Calculated properties

Ga6N5As in P31m was studied in SevenNet-0+D3(BJ) (machine-learned potential), where its second-order elastic constant C44 equals 41.47 GPa, its Poisson's ratio from the Hill-averaged bulk and shear moduli equals 0.323, its Vickers hardness (empirical model) equals 6.832 GPa, its vL (polycrystal) equals 5.389 km s⁻¹, its S-wave velocity of the polycrystalline material equals 2.755 km s⁻¹ and its Debye temperature (elastic) equals 390.0 K. Within PET-MAD-S 1.6 (machine-learned potential), BaNa4P2 in R-3m is found to have a second-order elastic constant C44 of 17.34 GPa, a Poisson's ratio from the Hill-averaged bulk and shear moduli of 0.226, a vL (polycrystal) of 4.638 km s⁻¹, a S-wave velocity of the polycrystalline material of 2.760 km s⁻¹ and a Debye temperature (elastic) of 310.1 K. Within PET-OMat-S (machine-learned potential), AuNiTi4 in P4/mmm is found to have a second-order elastic constant C44 of 80.89 GPa, a Poisson's ratio from the Hill-averaged bulk and shear moduli of 0.319, a vL (polycrystal) of 5.161 km s⁻¹, a S-wave velocity of the polycrystalline material of 2.660 km s⁻¹ and a Debye temperature (elastic) of 352.5 K. Fe2Cu3 in I4/mmm was studied in EAM (force field), where its second-order elastic constant C44 equals 69.02 GPa, its Poisson's ratio from the Hill-averaged bulk and shear moduli equals 0.366, its vL (polycrystal) equals 4.615 km s⁻¹, its S-wave velocity of the polycrystalline material equals 2.124 km s⁻¹ and its Debye temperature (elastic) equals 311.7 K. Within PET-OMAD-S (machine-learned potential), VZr2C2N in P-3m1 is found to have a second-order elastic constant C44 of 193.3 GPa, a Poisson's ratio from the Hill-averaged bulk and shear moduli of 0.226, a vL (polycrystal) of 8.362 km s⁻¹, a S-wave velocity of the polycrystalline material of 4.974 km s⁻¹ and a Debye temperature (elastic) of 736.7 K. Within PET-MAD-S 1.6+D3(BJ) (machine-learned potential), AsTeCl in P63mc is found to have a second-order elastic constant C44 of 17.58 GPa and a Poisson's ratio from the Hill-averaged bulk and shear moduli of 0.235. Within PBEsol+D3, Te2As2Se in R-3m is found to have a second-order elastic constant C44 of 42.28 GPa and a Poisson's ratio from the Hill-averaged bulk and shear moduli of 0.245. Within GAM, AlLu in Pm-3m is found to have a second-order elastic constant C44 of 99.91 GPa and a Poisson's ratio from the Hill-averaged bulk and shear moduli of 0.237. Within MACE-MPA-0 (machine-learned potential), ZnCu2V in P4/mmm is found to have a second-order elastic constant C44 of 91.00 GPa, a Poisson's ratio from the Hill-averaged bulk and shear moduli of 0.372, a vL (polycrystal) of 4.771 km s⁻¹, a S-wave velocity of the polycrystalline material of 2.155 km s⁻¹ and a Debye temperature (elastic) of 310.1 K. Rb4ClBr3 in Pm-3m was studied in vdW-DF2, where its second-order elastic constant C44 equals 3.97 GPa, its Poisson's ratio from the Hill-averaged bulk and shear moduli equals 0.288, its vL (polycrystal) equals 2.853 km s⁻¹, its S-wave velocity of the polycrystalline material equals 1.557 km s⁻¹ and its Debye temperature (elastic) equals 149.3 K. V3Ag in Pm-3n was studied in GGA-PBEsol, where its second-order elastic constant C44 equals 42.51 GPa, its largest atomic spin magnetic moment equals 0.255 μB, its Poisson's ratio from the Hill-averaged bulk and shear moduli equals 0.355, its vL (polycrystal) equals 5.870 km s⁻¹, its S-wave velocity of the polycrystalline material equals 2.784 km s⁻¹ and its Debye temperature (elastic) equals 387.9 K. Within PET-OMAD-S (machine-learned potential), V2ZrScP2 in I4mm is found to have a second-order elastic constant C44 of 95.85 GPa, a Poisson's ratio from the Hill-averaged bulk and shear moduli of 0.293, a vL (polycrystal) of 6.743 km s⁻¹, a S-wave velocity of the polycrystalline material of 3.649 km s⁻¹ and a Debye temperature (elastic) of 492.4 K. Within PET-OMat-S (machine-learned potential), AlGa2BN4 in P-42m is found to have a second-order elastic constant C44 of 179.8 GPa, a Poisson's ratio from the Hill-averaged bulk and shear moduli of 0.227, a Vickers hardness (empirical model) of 21.09 GPa, a vL (polycrystal) of 8.961 km s⁻¹, a S-wave velocity of the polycrystalline material of 5.325 km s⁻¹ and a Debye temperature (elastic) of 819.5 K. InB4NP4 in R3m was studied in PET-MAD-S 1.6 (machine-learned potential), where its second-order elastic constant C44 equals 73.09 GPa, its Poisson's ratio from the Hill-averaged bulk and shear moduli equals 0.222, its vL (polycrystal) equals 8.651 km s⁻¹, its S-wave velocity of the polycrystalline material equals 5.169 km s⁻¹ and its Debye temperature (elastic) equals 733.4 K. Within PET-OMAD-S (machine-learned potential), AgMgSr2 in P4mm is found to have a second-order elastic constant C44 of 12.81 GPa, a Poisson's ratio from the Hill-averaged bulk and shear moduli of 0.250, a vL (polycrystal) of 3.201 km s⁻¹, a S-wave velocity of the polycrystalline material of 1.847 km s⁻¹ and a Debye temperature (elastic) of 191.7 K. Within LDA, TiCa2GeO6 in Fm-3m is found to have a second-order elastic constant C44 of 114.7 GPa, a Poisson's ratio from the Hill-averaged bulk and shear moduli of 0.259, a vL (polycrystal) of 9.039 km s⁻¹, a S-wave velocity of the polycrystalline material of 5.153 km s⁻¹ and a Debye temperature (elastic) of 773.9 K. Within GGA-PBEsol, Ir2ZrCa in P4/mmm is found to have a second-order elastic constant C44 of 61.38 GPa, a Poisson's ratio from the Hill-averaged bulk and shear moduli of 0.312, a vL (polycrystal) of 4.202 km s⁻¹, a S-wave velocity of the polycrystalline material of 2.194 km s⁻¹ and a Debye temperature (elastic) of 276.9 K. NiLaGe in P-6m2 was studied in PET-OMat-S (machine-learned potential), where its second-order elastic constant C44 equals 25.47 GPa, its Poisson's ratio from the Hill-averaged bulk and shear moduli equals 0.383, its vL (polycrystal) equals 3.947 km s⁻¹, its S-wave velocity of the polycrystalline material equals 1.716 km s⁻¹ and its Debye temperature (elastic) equals 208.2 K. Within MACE-MPA-0 (machine-learned potential), Al2CuRhTi2 in P-6m2 is found to have a second-order elastic constant C44 of 36.65 GPa, a Poisson's ratio from the Hill-averaged bulk and shear moduli of 0.335, a vL (polycrystal) of 5.938 km s⁻¹, a S-wave velocity of the polycrystalline material of 2.957 km s⁻¹ and a Debye temperature (elastic) of 402.7 K. Within PET-MAD-S 1.6 (machine-learned potential), TiW4Ta2 in R-3m is found to have a second-order elastic constant C44 of 69.47 GPa, a Poisson's ratio from the Hill-averaged bulk and shear moduli of 0.325, a vL (polycrystal) of 4.195 km s⁻¹, a S-wave velocity of the polycrystalline material of 2.136 km s⁻¹ and a Debye temperature (elastic) of 279.8 K. Cu2RhBa2 in R-3m was studied in PET-MAD-S 1.6 (machine-learned potential), where its second-order elastic constant C44 equals 2.83 GPa and its Poisson's ratio from the Hill-averaged bulk and shear moduli equals 0.356. Within SevenNet-0 (machine-learned potential), Mg2PtZn in P63/mmc is found to have a second-order elastic constant C44 of 24.19 GPa, a Poisson's ratio from the Hill-averaged bulk and shear moduli of 0.364, a vL (polycrystal) of 4.155 km s⁻¹, a S-wave velocity of the polycrystalline material of 1.923 km s⁻¹ and a Debye temperature (elastic) of 246.5 K. Within SevenNet-l3i5 (machine-learned potential), YLi5F8 in I-4m2 is found to have a second-order elastic constant C44 of 32.43 GPa, a Poisson's ratio from the Hill-averaged bulk and shear moduli of 0.305, a vL (polycrystal) of 5.870 km s⁻¹, a S-wave velocity of the polycrystalline material of 3.107 km s⁻¹ and a Debye temperature (elastic) of 472.7 K. Within GGA-PBEsol, GaAuTe2 in I-42d is found to have a second-order elastic constant C44 of 22.38 GPa, a Poisson's ratio from the Hill-averaged bulk and shear moduli of 0.361, a vL (polycrystal) of 3.308 km s⁻¹, a S-wave velocity of the polycrystalline material of 1.542 km s⁻¹ and a Debye temperature (elastic) of 165.6 K.